Calculated properties

Q: What does r²SCAN give for SmRh$_{3}$C(110) in Pm-3m, no. 221?
A: The work function is 3.7 eV.

Task: estimate the r²SCAN result for Ag$_{2}$ZnGeTe$_{4}$ in I-4, no. 82.
Answer: formation energy -0.2 eV per atom

Task: estimate the r²SCAN result for the (110) surface of CaF2 in Fm-3m.
Answer: surface energy 0.7 J/m²
When CaF2 (fluorite, Fm-3m) is measured, the surface energy is 0.45 J/m² (controlled cleavage).

Task: estimate the r²SCAN+rVV10 result for Ca$_{3}$Al$_{2}$As$_{4}$ in C2/c, no. 15.
Answer: density 3.66 g/cm³, energy above competing phases -23 meV/atom and cohesive energy 4.08 eV/atom
When it is measured, the density is 3.71 g/cm³ (X-ray density, X-ray diffraction).

Q: What does r²SCAN give for NaY2F7 in R-3m?
A: The bulk modulus is 65 GPa.

Task: estimate the HSE06 result for KLuO2 in R-3m.
Answer: formation energy -2.8 eV per atom

Task: estimate the r²SCAN result for ZnIn$_{2}$SnP$_{4}$ in I-42m, no. 121.
Answer: formation energy -0.3 eV per atom

Q: What does HSE06 give for tetragonal silver indium selenide (temperature: 300)?
A: The lattice thermal conductivity along c at 300 K by the Boltzmann equation in HSE06 is 1.55 W/(m K).
When it is measured, the thermal conductivity is 3 W/(m K) (298 K).

Q: What does r²SCAN give for TaRhGa in Pnma?
A: The density is 12.42 g/cm³, the energy above competing phases is 188 meV/atom, the cohesive energy is 5.79 eV/atom and the states at Fermi level is 0.76 per eV per atom.

Q: What does r²SCAN+rVV10 give for the (213) surface of MnFeGa2 in I4/mmm?
A: The surface energy is 1.8 J/m².

Q: What does r²SCAN give for Fe2ErB2 in I4/mmm, no. 139 (remark: 4f moments left out)?
A: The largest atomic moment is 1.83 μB, the magnetisation is 0.66 T, the size of the spin polarisation at Fermi level is 29 % and the lead of parallel spins over the best other order is 8 meV per magnetic atom.

Task: estimate the r²SCAN result for Y6CN2 in C2/m.
Answer: formation energy -1.0 eV per atom

Task: estimate the HSE06 with spin-orbit coupling result for antiperovskite Ca3BiN in Pm-3m.
Answer: density-of-states mass of the n side's electrons 0.52 mₑ and calculated excess of its least direct gap over that gap 0.00 eV

Q: What does r²SCAN give for Mg$_{2}$InAsN$_{4}$(120) in Pmn2$_{1}$, no. 31?
A: The surface energy is 1.5 J/m².

Task: estimate the perturbation theory (r²SCAN) result for Li3Sb in P63/mmc.
Answer: electronic permittivity, as AMSET was given it 7.2

Task: estimate the r²SCAN+rVV10 result for Sr$_{3}$In$_{2}$ in I4/mmm, no. 139.
Answer: density 4.41 g/cm³, energy above competing phases 33 meV/atom, cohesive energy 2.68 eV/atom and states at Fermi level 0.51 per eV per atom

Q: What does r²SCAN give for MnCo$_{5}$Ga$_{4}$ in P4/mmm, no. 123?
A: The volume is 12 Å³ per atom.

Q: What does r²SCAN give for TiSe$_{5}$ in Cmcm, no. 63?
A: The width of the hyperbolic range of photon energy is 0.00 eV, the chroma C* is 10, the lightness L* is 73, the redness a* is 2, the yellowness b* is 10 and the share of sunlight that a flat surface absorbs is 53 %.

Q: What does r²SCAN give for NbCuSi in P4/nmm, no. 129?
A: The volume is 14 Å³ per atom.

Q: What does DD-r²SCANH with spin-orbit coupling give for GaGeO3 in P-31m?
A: The calculated band gap is 5.2 eV.

Task: estimate the r²SCAN+rVV10, with independent particles result for SbTeS$_{3}$ in P2$_{1}$/m, no. 11.
Answer: film's extinction coefficient k at 193 nm 1.72 and film's refractive index n at 193 nm 1.31

Task: estimate the rev-vdW-DF2 result for Ho2SBr2 in R-3m.
Answer: formation energy -1.9 eV per atom

Q: What does r²SCAN give for Hf$_{2}$NbIn(010) in Cmcm, no. 63?
A: The surface energy is 1.8 J/m².

Q: What does r²SCAN+rVV10 give for La$_{4}$IrSe$_{3}$ in Cmmm, no. 65?
A: The density is 7.23 g/cm³, the energy above competing phases is 21 meV/atom, the cohesive energy is 5.96 eV/atom and the states at Fermi level is 0.77 per eV per atom.